Simulation summary

## α-aluminium oxide, gallium-vacancy pair (Ga_Al–V_O), charge +1, spin 1/2, about C1 symmetry, nucleus: O with 3 Al at 1.86 to 1.97 Å and 1 Ga at 1.90 Å, 1.9 Å from the atom with the most spin
PBEsol on HSE06 geometries results
remark: this charge is never the stable one; the sign means little, as η is near 1
¹⁷O quadrupolar coupling constant C_Q: 2.59 MHz

## rutile (titania), substitutional tantalum impurity at the titanium site, charge 0, spin 1/2, about C2v symmetry, nucleus: O with 3 Ti at 1.86 to 2.03 Å, 2.03 Å from the atom with the most spin, mean of 2 alike, the lower in isotropic coupling's size of 2 such
r²SCAN on HSE06 geometries results
remark: the defect's images may have set the spin's place; the sign means little, as η is near 1
¹⁷O quadrupolar coupling constant C_Q: 1.11 MHz

## monoclinic HfO2 (P21/c), Si on Hf's site next to W on Hf's site, charge -1, spin 1/2, about C1 symmetry, nucleus: O with 2 Hf at 2.03 to 2.09 Å and 1 W at 2.09 Å, 2.09 Å from the atom with the most spin
r²SCAN on HSE06 geometries results
remark: may be spin-contaminated
¹⁷O quadrupolar coupling constant C_Q: -2.22 MHz
site spin magnetisation (Voronoi-cell integration): 0.080 electrons

## HfZrO4 (hafnium zirconate) (#7), gallium-tungsten pair (Ga_Hf–W_Hf), polar orthorhombic phase, Hf and Zr in alternate (001) planes, charge 0, spin 1/2, about C1 symmetry, nucleus: O with 1 W at 2.04 Å, 2 Zr at 2.15 to 2.33 Å and 1 Hf at 2.31 Å, 2.04 Å from the atom with the most spin
r²SCAN on HSE06 geometries results
¹⁷O quadrupolar coupling constant C_Q: -2.05 MHz
site spin magnetisation (Voronoi-cell integration): 0.041 electrons